Computed values

NiZrF6 [No. 148] was studied in r2SCAN+U, where its calculated band-gap energy equals 5.43 eV.

BaSrVWO6 [No. 148] was studied in r2SCANh, where its calculated band-gap energy equals 1.14 eV.

CuAl2PN4 [No. 121] was studied in hybrid DFT (HSE06), where its calculated band-gap energy equals 2.99 eV.

Within r2SCAN+rVV10, MoCoPd3P5 [No. 62] is found to have a calculated band-gap energy of 0.00 eV.

Within DFT (r2SCAN), L21 ScPd2Al is found to have a calculated band-gap energy of 0.00 eV.

Within r2SCANh, Zn3Mn5O8 [No. 217] is found to have a calculated band-gap energy of 1.32 eV.

Within hybrid DFT (HSE06), BaFe2O3 [No. 141] is found to have a calculated band-gap energy of 1.93 eV.

Within hybrid DFT (HSE06), CrTiO4 [No. 9] is found to have a calculated band-gap energy of 1.76 eV.

Within hybrid DFT (HSE06), antiperovskite Mg3AsN [Pm-3m] is found to have a calculated band-gap energy of 2.31 eV.

Within hybrid DFT (HSE06), Ca5P3 [No. 193] is found to have a calculated band-gap energy of 0.00 eV.

Within hybrid DFT (HSE06), Yb2MnFeO6 [No. 14] is found to have a calculated band-gap energy of 0.95 eV.

Within DFT (r2SCAN), AgZnAlO3 [No. 160] is found to have a calculated band-gap energy of 1.55 eV.

Within DFT (r2SCAN), CrTa5N3 [No. 8] is found to have a calculated band-gap energy of 0.00 eV.

YCo(BO3)2 [No. 13] was studied in r2SCAN+U, where its calculated band-gap energy equals 1.09 eV.

Na3Fe5O12 [No. 142] was studied in r2SCAN+U, where its calculated band-gap energy equals 0.00 eV.

Within r2SCANh, LiMnO2 [Pmmn] is found to have a calculated band-gap energy of 2.76 eV.

Al2WO5 [No. 14] was studied in hybrid DFT (HSE06), where its calculated band-gap energy equals 0.09 eV.

Within DFT (r2SCAN), TaW2N5 [No. 107] is found to have a calculated band-gap energy of 0.00 eV.

Within r2SCANh, Ba3Sm4O9 [R3] (remark: 4f levels left out) is found to have a calculated band-gap energy of 4.77 eV.

ThScZrP2ON [No. 160] was studied in hybrid DFT (HSE06), where its calculated band-gap energy equals 0.96 eV.

Within hybrid DFT (HSE06), KLi2(OH)3 [No. 11] is found to have a calculated band-gap energy of 6.62 eV.

VO2F [No. 11] (no spin) was studied in r2SCAN+U, where its calculated band-gap energy equals 3.03 eV.

Within r2SCAN+rVV10, Cr2SnSe5 [No. 12] is found to have a calculated band-gap energy of 0.00 eV.

Cr2Ti3SiO10 [No. 5] was studied in r2SCAN+U, where its calculated band-gap energy equals 1.46 eV.